N vacancy with added F near the interface of Si3N4 on the polar faces of GaN, 6.0 Å from the Si3N4/N-face GaN(000-1) interface (interface 2), on the GaN side by HISS (remark: one site in one model; shallow levels aren't counted) => stable charge state at the VBM of GaN 2 e, lowest-energy charge state with the Fermi level at the GaN CBM 0.00 e